Ag2SSnTe3Zn (space group Cm) was studied in HSE06 with spin–orbit coupling, where its CBM effective mass equals 0.12 m_0.
Mg2NbN3 (space group Cmc21) was studied in r²SCAN, where its CBM effective mass equals 0.99 m_0.
Within r²SCAN, AcCuOS (space group P4/nmm) is found to have a CBM effective mass of 0.48 m_0.
Within r2SCAN+U, Mn3O4 (manganese oxide) (space group I41/amd) is found to have a CBM effective mass of 1.40 m_0.
Al2Au2S3Se (space group C2) was studied in r²SCAN, where its CBM effective mass equals 0.40 m_0.
O9P2Ti2 (space group C2/m) was studied in r²SCAN, where its CBM effective mass equals 5.00 m_0.
the Cs-Zn-Sn compound Cs2ZnSn (space group Cmcm) was studied in r²SCAN, where its CBM effective mass equals 0.73 m_0.
Cs2Cu2TiS4 (cesium copper titanium sulfide) (space group P42/mcm) was studied in r2SCAN+rVV10, where its CBM effective mass equals 0.89 m_0.
BaTiF6 (barium titanium fluoride) (space group Fm-3m) was studied in r²SCAN, where its CBM effective mass equals 9.30 m_0.
K3CeAc2Se6 (potassium cerium actinium selenide) (space group C2/m) was studied in r2SCAN+rVV10, where its CBM effective mass equals 23.00 m_0.
Within r²SCAN, Ba2OF2 (space group Ibam) is found to have a CBM effective mass of 0.52 m_0.
Within r2SCAN+U, B2CoCu2O6 (space group P21/c) is found to have a CBM effective mass of 13.00 m_0.
Within r²SCAN, Ba2LuAg5S6 (space group C2/m) is found to have a CBM effective mass of 0.52 m_0.
Within r2SCAN+U, Li4CoTiO6 (lithium cobalt titanium oxide) (space group C2) is found to have a CBM effective mass of 5.40 m_0.
Cs2In3Cl5 (cesium indium chloride) (space group C2/m) was studied in r2SCAN+rVV10, where its CBM effective mass equals 1.10 m_0.
Within r2SCAN+rVV10, C7H13N3O3 (space group P-1) is found to have a CBM effective mass of 4.10 m_0.
C12H12N4O3 (space group P-1) was studied in r2SCAN+rVV10, where its CBM effective mass equals 2.20 m_0.
F5Fe6O7 (space group P1) was studied in r2SCAN+U, where its CBM effective mass equals 1.80 m_0.
C6H10INO2 (space group P-1) was studied in r2SCAN+rVV10, where its CBM effective mass equals 4.40 m_0.
Within r2SCAN+U+rVV10, Cs3Mn2Cl7 (cesium manganese chloride) (space group I4/mmm) is found to have a CBM effective mass of 1.30 m_0.
Cs6Cd2O5 (cesium cadmium oxide) (space group Cm) was studied in r2SCAN+rVV10, where its CBM effective mass equals 0.46 m_0.
Ag3ZrF7 (silver zirconium fluoride) (space group Cm) was studied in r²SCAN, where its CBM effective mass equals 0.71 m_0.
Na4ZnP2 (sodium zinc phosphide) (space group R-3m) was studied in r2SCAN+rVV10, where its CBM effective mass equals 0.25 m_0.
Within r2SCAN+rVV10, Se2Te (space group P1) is found to have a CBM effective mass of 0.21 m_0.